| Compound | Space group | Method | Energy of formation [eV per atom] |
|---|---|---|---|
| Tl3H2F | I4/mmm | r2SCAN | -0.33 |
| monoclinic BaCaLaNbO6 | Cm | WC | -3.07 |